Computed values

Q: What does r²SCAN+rVV10 give for the reaction O-H* + (O)2InMe* → (O)3In* + CH4 (later ligand exchange; following O-H* + InMe3 → O-InMe2* + CH4 and then O-H* + O-InMe2* → (O)2InMe* + CH4; the grafted In is bonded to three O of the surface) on hydroxylated (111) surface of bixbyite-type In2O3, bearing 3.4 bridging OH groups per square nanometre (surface supercell of 1.78 nm²) (remark: not checked against measurements; charge probably enters the slab's conduction band, so it's sensitive to the k-mesh and method; may be largely strain)?
A: The energy needed to release the adsorbed product into the gas phase is 0.24 eV.

Task: estimate the rev-vdW-DF2//r²SCAN+rVV10 result for the ligand transfer F* + BCl3 → Cl* + BFCl2, which hands Cl to a top Sn atom (originally bonded to 6 F; already with 2 Cl in place of as many F) on SnF4(001) (1.65 nm² cell) (remark: not checked against measurements; includes a rearrangement after desorption; the product has a lower form).
Answer: energy of the desorbed gaseous product relative to its adsorbed state -0.30 eV

Task: estimate the RPBE//r²SCAN+rVV10 result for the etch step (*Ge)2(*GeH)Ge(SH) + H2O(g) + H2O(g) → (*Ge)(*GeH)Ge(OH)(SH) + *GeH + H2O(g) (H2O breaking the Ge-Ge back bond, with a second H2O as the proton's relay) on one-SH-one-H-per-dimer Ge(100)-(2×1) with all SH on the same side of the row (the site Ge atom begins bonded to S at 2.26 Å and to Ge at 2.45, 2.46, 2.50 Å, 1.28 nm² lateral cell) (remark: not checked against measurements; a better way to the gas may need less).
Answer: energy of the desorbed gaseous product relative to its adsorbed state 0.01 eV

Task: estimate the rev-vdW-DF2//r²SCAN+rVV10 result for the etch step (*Si)2SiCl2 → the surface without it + SiCl2(g) (SiCl2 leaving; once the site has reacted with 1 Cl2) on Si(111) with a full layer of Cl, one on each top Si atom (cell area 1.15 nm²) (remark: r2SCAN+rVV10 missed its lab check on desorption; an adsorbed atom starts beneath the surface; includes the strain of a crowded layer; other bonds change too).
Answer: energy of the desorbed gaseous product relative to its adsorbed state 0.10 eV

Task: estimate the rev-vdW-DF2//r²SCAN+rVV10 result for the etch step *Ga + *OH + HBr(g) → *Ga-Br + H2O(g) (HBr turning OH into H2O) on hydroxylated β-Ga2O3(010) slab with a terminal OH density of 5.8 nm⁻² and a bridging OH density of 5.8 nm⁻² (in-plane cell area of 1.37 nm²) (remark: not checked against measurements; a better way to the gas may need less).
Answer: energy required to desorb the volatile reaction product 1.22 eV

Task: estimate the r²SCAN+rVV10 result for the etch step *OH + *OH → *O + H2O(g) (H2O forming from OH and a neighbouring OH; once the site has reacted with 2 HF) on clean wurtzite ZnO(10-10) surface (in-plane cell area of 1.34 nm²) (remark: not checked against measurements; a better way to the gas may need less; includes a rearrangement after desorption).
Answer: energy required to desorb the volatile reaction product 1.59 eV

Q: What does RPBE//r²SCAN+rVV10 give for the reaction N-H* + Sb(NMe2)3 → N-Sb(NMe2)2* + HNMe2 (first ligand exchange) on β-Si3N4(0001) with 6.0 NH2 and 6.0 NH per nm² (1.50 nm² cell) (remark: not checked against measurements; includes a rearrangement after desorption)?
A: The energy needed to release the adsorbed product into the gas phase is -1.12 eV.

Task: estimate the rev-vdW-DF2//r²SCAN+rVV10 result for the etch step (*O)SiF3 + Cl(g) → *O• + SiClF3(g) (Cl• breaking the last Si-O back bond, from the Si side; once the site has reacted with 2 HF) on α-cristobalite SiO2(101) with 4.9 × 10¹⁴ F atoms per cm² (cell area 1.63 nm²) (remark: not checked against measurements).
Answer: energy of the desorbed gaseous product relative to its adsorbed state 0.33 eV

Q: What does rev-vdW-DF2//r²SCAN+rVV10 give for the etch step *Ru + *OH + HCl(g) → *Ru-Cl + H2O(g) (HCl turning OH into H2O; once the site has reacted with 1 HCl) on RuO2 (110) surface, no adsorbates (cell area 1.18 nm²) (remark: not checked against measurements; a better way to the gas may need less; its electronic state is in doubt; r2SCAN+rVV10's magnetism here may be an artefact)?
A: The energy of the desorbed gaseous product relative to its adsorbed state is 2.23 eV.

Q: What does rev-vdW-DF2//r²SCAN+rVV10 give for the etch step *Ga + *AsH2 + HF(g) → *Ga-F + AsH3(g) (HF turning AsH2 into AsH3; once the site has reacted with 2 HF) on bare GaAs(110) (1.35 nm² cell) (remark: not checked against measurements; a better way to the gas may need less)?
A: The energy required to desorb the volatile reaction product is 0.86 eV.

Task: estimate the rev-vdW-DF2//r²SCAN+rVV10 result for the reaction NH2* + H2O2 → OOH* + NH3 (surface group's replacement) on (10-10) face of GaN with all outermost Ga singly NH2-terminated and all outermost N singly H-terminated (simulation cell of area 0.99 nm²) (remark: not checked against measurements; includes a rearrangement after desorption).
Answer: energy change on desorption of the product molecule (adsorbed → gas) -0.51 eV

Q: What does HSE06-D3(BJ)//r²SCAN+rVV10 give for the etch step (*O)SiF3 + HF(g) → *OH + SiF4(g) (HF breaking the last Si-O back bond, with a neighbouring group of the surface as the proton's relay; once the site has reacted with 2 HF; the site also has a dative bond to *NH2) on Si2N2O (amorphous, surface groups per nm²: 1.7 NH2, 3.4 OH, 3.4 NH) (Si site (starting bonds F 1.64, F 1.64, F 1.67, N 1.74, O 1.77 Å) whose 1.77 Å bond is broken, cell area 1.18 nm²) (remark: not checked against measurements; a better way to the gas may need less; its edge-sharing tetrahedra may be unusually reactive; one patch of a glass that a learned potential made; one site of one small amorphous model; other bonds change too; the reference surface relaxed to a lower form; the surface is metastable, as it has a lower form)?
A: The energy required to desorb the volatile reaction product is 0.28 eV.

Q: What does HSE06-D3(BJ)//r²SCAN+rVV10 give for the reaction C2H5* → H* + C2H4(g) (β-hydride elimination; the group's β H atom goes to a surface As atom that is three or more bonds from its site) at two bonded surface atoms (In-C2H5 and bare As) on otherwise uncovered (110) surface of InAs (surface supercell of 1.57 nm²) (remark: not checked against measurements)?
A: The energy needed to release the adsorbed product into the gas phase is 0.58 eV.

Q: What does HSE06-D3(BJ)//r²SCAN+rVV10 give for the etch step *Ta + *OH + HBr(g) → *Ta-Br + H2O(g) (HBr turning OH into H2O) on amorphous Ta2O5 with a surface OH concentration of 4.7 × 10¹⁴ cm⁻² (r(Ta–O) 1.86, 1.90, 1.93, 1.97, 2.16 and 2.17 Å in the initial state, 1.27 nm² cell) (remark: not checked against measurements; a better way to the gas may need less; one patch of a glass that a learned potential made; the surface is metastable, as it has a lower form)?
A: The energy required to desorb the volatile reaction product is 0.15 eV.

Task: estimate the ωB97M-V//r²SCAN+rVV10 result for the reaction O-H* + SiH3(NiPr2) → O-SiH3* + HNiPr2 (first ligand exchange) on 4H-SiC(0001) with every top Si atom capped by one OH (surface supercell of 0.98 nm²) (remark: not checked against measurements; includes a rearrangement after desorption; on the hexagonally stacked one of this polytype's two terraces; the by-product is still bonded).
Answer: energy needed to release the adsorbed product into the gas phase -0.25 eV

Q: What does r²SCAN+rVV10 give for the etch step (*Ge)2(*SiH)Ge• + Br2(g) → (*Ge)2(*SiH)GeBr + Br(g) (the dangling bond taking Br from Br2) on (100) surface of Si0.5Ge0.5 in the 2×1 reconstruction with one H at each end of every dimer (in-plane cell area of 1.22 nm²) (remark: not checked against measurements; one random arrangement of the alloy; other bonds change too; the by-product is still bonded)?
A: The energy required to desorb the volatile reaction product is 1.07 eV.